Calculated properties

* CH3N(C)CH2_ads on rhodium (111): optB88-vdW//rev-vdW-DF2 (remark: the same calculation in rev-vdW-DF2 missed its lab check) formation energy (against CH4(g), NH3(g) and H2(g)) 2.86 eV
* CH3NHCH_ads on copper (111): RPBE//rev-vdW-DF2 (remark: the same calculation in rev-vdW-DF2 missed its lab check) formation energy (against CH4(g), NH3(g) and H2(g)) 3.65 eV
* amorphous indium gallium oxide (In:Ga = 1:1 in atomic ratio) with interstitial oxygen, at a site where it rests at charge 0 as a peroxide ion, with O bonded to Ga at 1.95 Å, and O bonded to Ga at 1.92 Å, Ga at 1.96 Å, Fermi level at the conduction band minimum, against ½O2: HISS (remark: a learned potential made the glass; not checked against measurements, and a related check on crystals missed; a single hole may be bound too weakly; one site in one model) formation energy (charge -1) -0.35 eV
* oxygen interstitial in low-density a-InGaZnO4 with a density of 5.24 g cm⁻³, peroxo site (q = 0 geometry), O(1)–In 2.14/2.15 Å, O(2)–Zn 2.04 Å, O(2)–In 2.28 Å, E_F = E_CBM, vs. ½O2: HSE06 (remark: a learned potential made the glass; not checked against measurements, and a related check on crystals missed; one site in one model; includes a lasting rearrangement of the glass) formation energy (charge -2) -1.42 eV
* interstitial O2 in an amorphous In–Ga–Zn oxide with atomic ratio In:Ga:Zn = 1:1:4, relative to gas-phase O2 with the Fermi level at the bottom of the conduction band, in the configuration beside a void that for defect charge 0 is triplet O2, one oxygen atom bonded to zinc at 2.48 Å and the other to no metal: r2SCAN (remark: a learned potential made the glass; not checked against measurements, and a related check on crystals missed; without dispersion; one site in one model) formation energy (charge 0) 0.53 eV, formation energy (charge -1) 0.19 eV, formation energy (charge -2) 0.02 eV
* CH3CCHCCH3* on Co/Si-terminated CoSi(100): rev-vdW-DF2 (remark: this method missed its lab check) formation energy (against CH4(g) and H2(g)) 4.38 eV
* additional H2O unit in noncrystalline In2O3 (present as the molecule or as two hydroxyl species), at a site beside a void where it rests at charge 0 as two hydroxyls, with O bonded to In at 2.15 Å, In at 2.17 Å, In at 2.19 Å, and O bonded to In at 2.14 Å, In at 2.17 Å, Fermi level at the conduction band minimum, against water vapour: r2SCAN (remark: a learned potential made the glass; not checked against measurements, and a related check on crystals missed; without dispersion; one site in one model) formation energy (charge 0) -1.22 eV
* cyclic adsorbate cyclo[CCCHCHCH] on a Ru(10-11) slab: r2SCAN+rVV10//rev-vdW-DF2 (remark: the same calculation in rev-vdW-DF2 missed its lab check) formation energy (against CH4(g) and H2(g)) 5.11 eV
* oxygen interstitial (O_i) in a-In-Ga-Zn-O with In:Ga:Zn = 2:1:1, at a site where it rests at charge 0 as a peroxide ion, with O bonded to In at 2.25 Å, In at 2.38 Å, In at 2.43 Å, and O bonded to In at 2.27 Å, Ga at 2.34 Å, In at 2.47 Å, Fermi level at the conduction band minimum, against ½O2: HSE06 (relaxed in HSE06) (remark: a learned potential made the glass; not checked against measurements, and a related check on crystals missed; one site in one model; includes a lasting rearrangement of the glass) formation energy (charge -1) 0.19 eV, formation energy (charge -2) -0.82 eV
* CH3CHCHCH2_ads on molybdenum (110): optB88-vdW//rev-vdW-DF2 (remark: the same calculation in rev-vdW-DF2 missed its lab check) formation energy (against CH4(g) and H2(g)) 1.83 eV
* hydrogen interstitial close to the amorphous Al2O3/amorphous InGa3Zn2O8 interface, 0.9 Å inside a-InGa3Zn2O8 from interface 1, coordinated by 1 O (q = +1) or by 1 Ga and 1 Zn (q = -1), E_F = E_V of a-InGa3Zn2O8, H2 molecule reference: HISS (remark: one site in one model; not checked against measurements) formation energy (charge +1) -4.10 eV
* amorphous gallium zinc oxide (Ga:Zn = 1:2 in atomic ratio) with interstitial fluorine, site where it relaxes to a fluoride ion in the -1 charge state, d(F–Zn) = 2.03, 2.04, 2.20 Å, E_F = E_C, μ_F = ½E(F2): HSE06 (remark: a learned potential made the glass; not checked against measurements; one site in one model) formation energy (charge -1) -3.83 eV
* OBO_ads on iridium (211): RPBE//rev-vdW-DF2 (remark: the same calculation in rev-vdW-DF2 missed its lab check) formation energy (against H2O(g), BH3(g) and H2(g)) -2.38 eV
* SiN surface species on a RuAl(100) slab with aluminum termination: optB88-vdW//rev-vdW-DF2 (remark: the same calculation in rev-vdW-DF2 missed its lab check) formation energy (against NH3(g), SiH4(g) and H2(g)) -0.08 eV
* an interstitial O2 molecule in amorphous In-Zn oxide (In:Zn = 5:1), at a site beside a void where it rests at charge 0 as a triplet O2 molecule, with O bonded to no metal, and O bonded to In at 2.46 Å, Fermi level at the conduction band minimum, against O2 gas: r2SCAN (remark: a learned potential made the glass; not checked against measurements, and a related check on crystals missed; without dispersion; one site in one model; in a larger cell the conduction band may take its electrons) formation energy (charge -2) 0.42 eV
* CH3N(C)CH2CNC_ads on cobalt (0001): rev-vdW-DF2 (remark: this method missed its lab check) formation energy (against CH4(g), NH3(g) and H2(g)) 6.67 eV